Simulation summary

[G0W0 from r2SCAN (with r2SCAN's spin-orbit coupling added)] RhAsSe (space group P213): calculated G0W0+SOC direct band gap = 1.92 eV, calculated E_g,dir − E_g (G0W0+SOC) = 0.37 eV
[r2SCAN+rVV10] Cs2TiSe3 (space group C2/m): volume per atom = 37.9 Å^3/atom
[r2SCAN meta-GGA] ZnSc3GaAl2O10 (space group C2/c, #15): rigidity modulus = 82 GPa, elastic modulus = 212 GPa
[r2SCAN meta-GGA] NiPtSi (space group Pnma): volumetric mass density = 12.39 g/cm3, decomposition energy ΔE_d (compound minus competing phases) = 31 meV/atom, crystal binding energy relative to isolated atoms = 5.63 eV atom⁻¹, DOS at the Fermi level = 0.16 per eV per atom
[r2SCAN meta-GGA] FeOF (space group Pbam, #55), (010) surface plane: ΔE_H2O* (r2SCAN) = -0.90 eV
[r2SCAN meta-GGA] MgBe2P2 (space group P-3m1): calculated bandgap energy = 1.07 eV
[HSE06 hybrid DFT] ZnTeO4 (space group P2_1/c, #14): calculated bandgap energy = 2.70 eV
[r2SCAN meta-GGA] Ti4V2Ga2Ge4C3 (space group C2, #5): ΔE_f = -0.53 eV atom⁻¹
[r2SCAN+rVV10] Na2PdPtIn (space group P3m1, #156): volume per atom = 21.3 Å^3/atom
[r2SCAN meta-GGA] Ga(NH2)F2 (space group Cc, #9): ΔE_f = -1.56 eV atom⁻¹
[r2SCAN meta-GGA] CuAlO2 (space group I-4m2, #119): volumetric mass density = 4.08 g/cm3, decomposition energy ΔE_d (compound minus competing phases) = 157 meV/atom, crystal binding energy relative to isolated atoms = 5.42 eV atom⁻¹; vs expt.: CuAlO2 (rhombohedral, R-3m): density = 5.104 g/cm³ (X-ray)
[r2SCAN+U] CuMg4O5 (space group P2_1/m, #11), (50-1) surface plane: ionization potential = 5.12 eV
[r2SCAN+rVV10] Na2InGaTe4 (space group I-42m, #121), (100) surface plane: surface energy γ = 0.28 J/m2
[the study of a defect (r2SCAN+rVV10, against HSE06's band edges)] Mg3ZnTe4 (space group I-42m, #121), point defect Sb_Te: defect formation enthalpy at mid-gap E_F under the growth conditions most favourable to the defect = 0.94 eV
[r2SCAN+rVV10] Ba5Ge2N6 (space group C2/m, #12), (11-1) surface plane: surface energy γ = 0.54 J/m2
[r2SCAN+rVV10] K2PbSnBr2Cl4 (space group P1, #1), (101) surface plane: surface energy γ = 0.27 J/m2
[r2SCAN+rVV10] BaRh2Sb2 (space group C2/c, #15): net magnetic moment μ = 0.00 μB/atom
[DD-RSH-CAM with spin-orbit coupling] NaAlGeTe4 (space group I-4, #82): calculated lowest direct band-to-band transition energy minus band gap in DD-RSH-CAM = 0.28 eV
[DD-RSH-CAM with spin-orbit coupling] CaSiAs2 (space group I-42d): calculated lowest direct band-to-band transition energy minus band gap in DD-RSH-CAM = 0.55 eV
[r2SCAN+rVV10] Zr3TiIn4Si6Te2 (space group P2_1/m, #11): B_0 = 71 GPa
[HSE06 hybrid DFT] AlTeI (space group Pnma, #62): calculated smallest valence-to-conduction band separation at the same k-point = 3.02 eV
[r2SCAN meta-GGA] Be4ZrN4 (space group C2/c, #15): volumetric mass density = 3.92 g/cm3, decomposition energy ΔE_d (compound minus competing phases) = 94 meV/atom, crystal binding energy relative to isolated atoms = 5.73 eV atom⁻¹
[r2SCAN meta-GGA] YPd (space group Pnma, #62), (410) surface plane: surface energy γ = 1.12 J/m2
[DD-RSH-CAM with spin-orbit coupling] LiAcMo6Se6S2 (space group P-1, #2): calculated bandgap energy = 1.52 eV
[r2SCAN+rVV10] SiC3 (space group I-42d): volume per atom = 7.9 Å^3/atom
[r2SCAN+rVV10] HfTe8Cl6 (space group P-1, #2): volumetric mass density = 4.85 g/cm3, decomposition energy ΔE_d (compound minus competing phases) = 3 meV/atom, crystal binding energy relative to isolated atoms = 3.16 eV atom⁻¹
[r2SCAN meta-GGA] Na4Mg4CoBi3 (space group C2/m, #12): rigidity modulus = 13 GPa, elastic modulus = 32 GPa
[HSE06 hybrid DFT] InNbO4 (space group P2/c): calculated bandgap energy = 4.84 eV
[r2SCAN+rVV10] RaBa(O2)2 (space group P4/nmm, #129): ΔE_f = -2.10 eV atom⁻¹
[r2SCAN meta-GGA] Ti4NiCd4 (space group I4/mmm): rigidity modulus = 28 GPa, elastic modulus = 75 GPa
[r2SCAN+U] NaLiCa2Mn2V4(PO4)6 (space group P1, #1), point defect Va_Mn^0, under manganese-rich conditions: ΔE_f = 1.32 eV
[r2SCAN meta-GGA] BaAgScSe3 (space group Cmcm, #63): B_0 = 51 GPa